Computed values

| Formula | Space group | Case | Theory | Result |
|---|---|---|---|---|
| monoclinic Y(CN₂)F | P2₁/m | T/K = 300 | r²SCAN | median v_g of heat-carrying phonons along the κ_max direction 2.7 km s⁻¹; median lifetime of the phonons responsible for heat conduction along the easiest heat-flow direction 7.8 ps |
| CsGdSiS4 | P212121 | at 300 K | r2SCAN+rVV10 | median speed of heat-carrying phonons along the lowest-κ direction 1.2 km s⁻¹; median τ of heat-carrying phonons along the direction of lowest κ 14 ps |
| tetragonal Y₂CuZnAs₂O₂ | P-4m2 | T/K = 600 | r²SCAN | median v_g of heat-carrying phonons along the κ_max direction 2.2 km s⁻¹; median lifetime of the phonons responsible for heat conduction along the easiest heat-flow direction 1.1 ps |
| tetragonal RbInS₂ | I4/mcm | T/K = 300 | r2SCAN+rVV10 | median v_g of heat-carrying phonons along the κ_max direction 2.2 km s⁻¹; median lifetime of the phonons responsible for heat conduction along the easiest heat-flow direction 9.9 ps |
| orthorhombic gallium(III) sulfide (Ga₂S₃) | Cmc2₁ | T/K = 300 | r2SCAN+rVV10 | median v_g of heat-carrying phonons along the κ_max direction 2.5 km s⁻¹; median lifetime of the phonons responsible for heat conduction along the easiest heat-flow direction 13 ps |
| tungstenite (tungsten disulfide) | P6₃/mmc | T/K = 600 | r2SCAN+rVV10 | median v_g of heat-carrying phonons along the κ_max direction 2.5 km s⁻¹; median lifetime of the phonons responsible for heat conduction along the easiest heat-flow direction 30 ps |
| orthorhombic Ta₃S₂ | Aem2 | T/K = 600 | r²SCAN | median speed of heat-carrying phonons along the lowest-κ direction 1.7 km s⁻¹; median τ of heat-carrying phonons along the direction of lowest κ 27 ps |
| monoclinic Tl₂ZrS₃ | P2₁/m | T/K = 300 | r2SCAN+rVV10 | median v_g of heat-carrying phonons along the κ_max direction 1.5 km s⁻¹; median lifetime of the phonons responsible for heat conduction along the easiest heat-flow direction 2.1 ps |
| P2Se | P21/m | at 600 K | r2SCAN+rVV10 | median speed of heat-carrying phonons along the lowest-κ direction 1.3 km s⁻¹; median τ of heat-carrying phonons along the direction of lowest κ 27 ps |
| Nd4O4Se3 | Amm2 | at 600 K | r²SCAN | median v_g of heat-carrying phonons along the κ_max direction 1.6 km s⁻¹; median lifetime of the phonons responsible for heat conduction along the easiest heat-flow direction 3.7 ps |
| orthorhombic GaTeCl | Pnnm | T/K = 300 | r2SCAN+rVV10 | median speed of heat-carrying phonons along the lowest-κ direction 1.1 km s⁻¹; median τ of heat-carrying phonons along the direction of lowest κ 48 ps |
| trigonal aluminum selenide (Al₂Se₃) | P3m1 | T/K = 300 | r2SCAN+rVV10 | median speed of heat-carrying phonons along the lowest-κ direction 1.8 km s⁻¹; median τ of heat-carrying phonons along the direction of lowest κ 100 ps |
| Pt2IrO6 | C2/m | at 600 K | r2SCAN+rVV10 | median v_g of heat-carrying phonons along the κ_max direction 3.7 km s⁻¹; median lifetime of the phonons responsible for heat conduction along the easiest heat-flow direction 16 ps |
| triclinic GeV₂O₆ | P-1 | T/K = 300 | r2SCAN+U | median speed of heat-carrying phonons along the lowest-κ direction 2.4 km s⁻¹; median τ of heat-carrying phonons along the direction of lowest κ 7.7 ps |
| triclinic Hg₂Mo₂O₇ | P-1 | T/K = 300 | r²SCAN | median speed of heat-carrying phonons along the lowest-κ direction 1.0 km s⁻¹; median τ of heat-carrying phonons along the direction of lowest κ 9.9 ps |
| Sr2ZnBiAs | Cmc21 | at 600 K | r2SCAN+rVV10 | median speed of heat-carrying phonons along the lowest-κ direction 1.5 km s⁻¹; median τ of heat-carrying phonons along the direction of lowest κ 10 ps |
| AsTe | P-1 | at 300 K | r2SCAN+rVV10 | median speed of heat-carrying phonons along the lowest-κ direction 0.87 km s⁻¹; median τ of heat-carrying phonons along the direction of lowest κ 6.6 ps |
| tetragonal CsMnP | P4/nmm | T/K = 600 | r2SCAN+rVV10 | median v_g of heat-carrying phonons along the κ_max direction 1.3 km s⁻¹; median lifetime of the phonons responsible for heat conduction along the easiest heat-flow direction 7.9 ps |
| monoclinic praseodymium metaborate (PrB₃O₆) | C2/c | T/K = 300 | r²SCAN | median speed of heat-carrying phonons along the lowest-κ direction 2.6 km s⁻¹; median τ of heat-carrying phonons along the direction of lowest κ 6.0 ps |
| Y4C7 | P21/c | at 600 K | r²SCAN | median speed of heat-carrying phonons along the lowest-κ direction 2.2 km s⁻¹; median τ of heat-carrying phonons along the direction of lowest κ 7.8 ps |
| alpha-VTeO4 | P21/c | at 600 K | r2SCAN+U+rVV10 | median v_g of heat-carrying phonons along the κ_max direction 2.4 km s⁻¹; median lifetime of the phonons responsible for heat conduction along the easiest heat-flow direction 5.7 ps |
| trigonal BiMgRuO₆ | P-31c | T/K = 300 | r²SCAN | median speed of heat-carrying phonons along the lowest-κ direction 1.6 km s⁻¹; median τ of heat-carrying phonons along the direction of lowest κ 8.3 ps |
| In2Te3 | Imm2 | at 300 K | r2SCAN+rVV10 | median speed of heat-carrying phonons along the lowest-κ direction 0.84 km s⁻¹; median τ of heat-carrying phonons along the direction of lowest κ 17 ps |
| hexagonal W₃MoTe₆Se₂ | P-6m2 | T/K = 600 | r2SCAN+rVV10 | median speed of heat-carrying phonons along the lowest-κ direction 1.3 km s⁻¹; median τ of heat-carrying phonons along the direction of lowest κ 110 ps |